Simulation summary

Compound; Case; Theory; Remark; Result
In-Ga-Zn oxide (amorphous, 1:1:2 metal atomic ratio); 18 In atoms, quenched structure 6, no defects; r2SCAN with semicore states; "such values missed their lab check, which had only other elements; a learned potential made the glass"; "mean absolute C_Q(¹¹⁵In) (all sites) 218 MHz; average magnitude of C_Q(¹¹⁵In) for the 8 In atoms bonded to 5 O 244 MHz; average magnitude of C_Q(¹¹⁵In) for the 10 In atoms bonded to 6 O 197 MHz"
amorphous InGaZnO4 (a-InGaZnO4); pristine structure; LAK on r2SCAN geometries; "such values missed their lab check, which had only other elements; a learned potential made the glass"; "¹¹⁵In NMR quadrupolar coupling C_Q (mean absolute value, averaged over 8 melt-quench models) 198 MHz; mean ¹¹⁵In NQCC magnitude (C_Q, lowest of 8 quenched configurations) 183 MHz; average magnitude of the ¹¹⁵In quadrupole coupling constant C_Q, highest of 8 melt-quenched structures 226 MHz; scatter (1σ) of the mean size of the quadrupole coupling C_Q of ¹¹⁵In (over 8 quenched samples) 15 MHz"